[rev-vdW-DF2//r2SCAN+rVV10] GaF3(01-12) at its fivefold site, ligand transfer F* + SiHCl(CH3)2 → H* + SiFCl(CH3)2, which hands H to a top Ga atom (originally bonded to 5 F), 2.01 nm² cell (remark: not checked against measurements): lowest bound-state energy found, referenced to the separated reactants = -1.39 eV, ΔEr from the lowest-energy bound state found to the separated products = 1.10 eV
[rev-vdW-DF2//r2SCAN+rVV10] F-terminated m-HfO2(-111) (18.3 F nm⁻²), ligand transfer F* + In(CH3)3 → CH3* + InF(CH3)2, which hands CH3 to a top Hf atom (originally bonded to 5 F and 3 O), 1.31 nm² cell (remark: not checked against measurements; the starting site has a lower form; the surface is metastable, as it has a lower form): lowest bound-state energy found, referenced to the separated reactants = -1.16 eV, ΔEr from the lowest-energy bound state found to the separated products = 2.15 eV
[RPBE//r2SCAN+rVV10] LaF3(0001) facet, ligand transfer F* + SiBr(CH3)3 → Br* + SiF(CH3)3, which hands Br to a top La atom (originally bonded to 9 F), 1.33 nm² cell (remark: not checked against measurements): lowest bound-state energy found, referenced to the separated reactants = -0.20 eV, ΔEr from the lowest-energy bound state found to the separated products = -0.12 eV
[HSE06-D3(BJ)//r2SCAN+rVV10] fluorinated α-Al2O3 (0001) surface with an F coverage of 10.2 nm⁻², ligand transfer F* + AlCl2(CH3) → Cl* + AlFCl(CH3), which hands Cl to a top Al atom (originally bonded to 2 O and 2 F), 1.37 nm² cell (remark: not checked against measurements; the starting site has a lower form): lowest bound-state energy found, referenced to the separated reactants = -1.96 eV, ΔEr from the lowest-energy bound state found to the separated products = 1.88 eV